Computed values

MgFeRhPt (F-43m), neutral magnesium vacancy (V_Mg), 32 atoms/cell | r2SCAN | density of states within about 0.4 eV of the Fermi level 0.609 states/eV per atom | spin polarisation near the Fermi level -58.94 % | net spin moment of the cell 36.51 μB | largest spin moment on one atom 3.575 μB
ordered In0.125Ga0.375Al0.5N (P1), neutral native indium interstitial (In_i), 32-atom cell, chemical potentials of the pure elements | PET-OMat-S (machine-learned potential) | defect formation energy 8.62 eV
Ca2Au3Bi (P6/mmm), magnesium incorporated on the calcium sublattice (Mg_Ca) (next to 12 Au and 2 Ca), 1 out of 12 | r2SCAN (remark: doubtful) | density of states within about 0.4 eV of the Fermi level 0.342 states/eV per atom
Li5CuO4 (C2/m), (100) surface, 6.7 Å thick layer | HSE06 | calculated band gap 2.39 eV
Sc2ZrIn (I4/mmm), (100) surface, 8.8 Å thick layer | LDA | work function 3.67 eV
In2Cu2Sn (C2/c), (001) surface, 8.6 Å film | HSEsol | calculated band gap 0.00 eV
double perovskite MgLa2PtO6 | r2SCAN | hole mass (harmonic mean over directions) 2.046 m_e
KTlCl2 (P4/mmm) | HSE06 | calculated widest gap near the Fermi level 2.954 eV | calculated gap between filled and empty levels 2.954 eV